Within r²SCAN, from the Fermi surface, cubic Ni3Hf [Pm-3m] is found to have a mean plasma frequency of 2.45 eV.

B33 NiHf [Cmcm] was studied in r²SCAN, from the Fermi surface, where its mean plasma frequency equals 3.84 eV.